hydroxylated wurtzite ZnO(0001), with 5.6 bridging OH per nm², C atom (in C2H5O; bonded to 2 H, O and C) of the adsorbed product of the step OH* + EtOH → OEt* + H2O, coverage 0.92 per nm²
functional: r²SCAN ΔSCF on r²SCAN+rVV10 geometries
remark: not checked against measurements; the slab has an unscreened polarization field; the product may have lower forms
C 1s BE shift vs. the C bonded to C, O and 2 H in ethanol vapour: -2.44 eV
initial-state part of the C 1s shift (relative to C bonded to 2 H, O and C in gaseous EtOH): -0.80 eV
final-state (screening) part of the C 1s shift (relative to C bonded to 2 H, O and C in gaseous EtOH): -1.64 eV

bare (0001) face of beta-Si3N4, C atom (in C11H22HfN3; bonded to 3 H and N; one of 6 alike) of reacted HfCp(NMe2)3 (split into C11H22HfN3 (on N and Si) and H (on N)), adsorbed at an areal density of 0.67/nm²
functional: HSE06 ΔSCF on r²SCAN+rVV10 geometries
remark: not checked against measurements; the surface is metastable, as it has a lower form; other products may be lower
BE(C 1s) − BE(C 1s of C bound to 3 H and one N in gas-phase HfCp(NMe2)3): 0.22 eV

clean (10-10) surface of AlN, C atom (bonded to 3 H and C; one of 2 alike) of intact adsorbed Ru(EtCp)2, adsorbed at an areal density of 0.59/nm²
functional: HSE06 ΔSCF on r²SCAN+rVV10 geometries
remark: not checked against measurements; partly dissociated, with a bond stretched by over 18%
core-level C 1s binding-energy shift (relative to C bonded to 3 H and C in gaseous Ru(EtCp)2): 0.00 eV

α-cristobalite SiO2(101) with 4.9 single silanols per nm², C atom (in a molecule with no bond to the surface; bonded to 3 H and N; one of 10 alike) of intact adsorbed Ta(NMe2)5, coverage 0.61 per nm²
functional: r²SCAN ΔSCF on r²SCAN+rVV10 geometries
remark: not checked against measurements; at best metastable, as a reacted form is lower
shift of the C 1s binding energy relative to C bonded to 3 H and N in gaseous Ta(NMe2)5: -0.15 eV
initial-state part of the C 1s shift (relative to C bonded to 3 H and N in gaseous Ta(NMe2)5): 0.34 eV
final-state (screening) part of the C 1s shift (relative to C bonded to 3 H and N in gaseous Ta(NMe2)5): -0.49 eV

bare monoclinic-phase HfO2 (001) substrate, C atom (bonded to O and Mo, and to O of the surface) of intact adsorbed Mo(CO)6, adsorbed at an areal density of 0.95/nm²
functional: PBEsol ΔSCF on r²SCAN+rVV10 geometries
remark: not checked against measurements; the surface is metastable, as it has a lower form; a bond of the surface opens
core-level C 1s binding-energy shift relative to C bonded to O and Mo in gaseous hexacarbonylmolybdenum: -0.79 eV

hydroxyl-terminated beta-Ga2O3 (010) surface carrying 5.8 OH/nm² at terminal sites and 5.8 OH/nm² at bridging sites, C atom (in C4H10GaO; bonded to 3 H and C; one of 2 alike) of the adsorbed product of the step O-GaEt2* + N2O → O-GaEt(OEt)* + N2 (earlier: GaEt3 binds at O-H and loses Et as C2H6), adsorbed at an areal density of 0.73/nm²
functional: PBEsol ΔSCF on r²SCAN+rVV10 geometries
remark: not checked against measurements; the product may have lower forms
C 1s core-level shift with respect to C bound to 3 H and one C in gas-phase triethylgallium: -0.33 eV

clean NiSi(010) (Pnma setting, b the shortest axis), C atom (bonded to 3 H and C; one of 2 alike) of intact adsorbed AlMe2(OiPr), adsorbed at an areal density of 0.44/nm²
functional: r²SCAN ΔSCF on r²SCAN+rVV10 geometries
remark: not checked against measurements; the thin slab distorts; the surface is metastable, as it has a lower form; at best metastable, as a reacted form is lower
core-level C 1s binding-energy shift (relative to C bonded to 3 H and C in gaseous AlMe2(OiPr), after adding the adsorbate-free surface's work function): -0.52 eV
initial-state part of the C 1s shift (relative to C bonded to 3 H and C in gaseous AlMe2(OiPr), after adding the adsorbate-free surface's work function): 1.24 eV
final-state (screening) part of the C 1s shift (relative to C bonded to 3 H and C in gaseous AlMe2(OiPr), after adding the adsorbate-free surface's work function): -1.76 eV

clean Mo(110) surface, C atom (bonded to 3 H and C; one of 2 alike) of intact adsorbed SiMe3(NEt2), adsorbed at an areal density of 0.89/nm²
functional: RPBE ΔSCF on r²SCAN+rVV10 geometries
remark: not checked against measurements; the hole is probably overscreened in this small cell; a charge-transfer final state, so the main line may lie higher
core-level C 1s binding-energy shift (relative to C bonded to 3 H and C in gaseous SiMe3(NEt2), after adding the adsorbate-free surface's work function): -0.19 eV

clean Ru(0001) surface, C atom (bonded to H, 2 C and Mo, and to Ru of the surface; C-C 1.47 Å, C-Mo 2.41 Å, C-surface Ru 2.25 Å) of intact adsorbed Mo(C6H6)2, adsorbed at an areal density of 0.99/nm²
functional: r²SCAN ΔSCF on r²SCAN+rVV10 geometries
remark: not checked against measurements; partly dissociated, with a bond stretched by over 18%; at best metastable, as a reacted form is lower
core-level C 1s binding-energy shift (relative to C bonded to H, 2 C and Mo in gaseous Mo(C6H6)2, after adding the adsorbate-free surface's work function): -0.59 eV
initial-state part of the C 1s shift (relative to C bonded to H, 2 C and Mo in gaseous Mo(C6H6)2, after adding the adsorbate-free surface's work function): 1.76 eV
final-state (screening) part of the C 1s shift (relative to C bonded to H, 2 C and Mo in gaseous Mo(C6H6)2, after adding the adsorbate-free surface's work function): -2.35 eV

clean (110) surface of InP, C atom (in C2H5; bonded to 2 H and C, and to In of the surface) of the adsorbed product of the step ZnEt2 → ZnEt* + Et*, adsorbed at an areal density of 0.68/nm²
functional: HSE06 ΔSCF on r²SCAN+rVV10 geometries
remark: not checked against measurements; the product may have lower forms
C 1s binding energy shift vs. C bonded to 3 H and C in gas-phase DEZ: -2.28 eV

clean (100) surface of MgO, C atom (bonded to 2 C and F, and to Mg of the surface) of intact adsorbed hexafluorobutadiene, adsorbed at an areal density of 0.71/nm²
functional: HSE06 ΔSCF on r²SCAN+rVV10 geometries
remark: not checked against measurements; at best metastable, as a reacted form is lower
C 1s XPS binding-energy shift vs. the C with 2 C and F neighbors in gas-phase C4F6: -3.97 eV

hydroxylated α-Al2O3(0001) surface with 5.1 terminal and 5.1 bridging OH groups per nm², C atom (in C2H8N, which has no bond to the surface; bonded to 3 H and N; one of 2 alike) of reacted HNMe2 (turned into C2H8N (with H from the slab, with no bond to the surface)), adsorbed at an areal density of 0.73/nm²
functional: r²SCAN ΔSCF on r²SCAN+rVV10 geometries
remark: not checked against measurements; other products may be lower
C 1s core-level shift (CLS) vs. C bonded to 3 H and N in gas-phase HNMe2: 1.15 eV
initial-state part of the C 1s shift (relative to C bonded to 3 H and N in gaseous HNMe2): 1.97 eV
final-state (screening) part of the C 1s shift (relative to C bonded to 3 H and N in gaseous HNMe2): -0.82 eV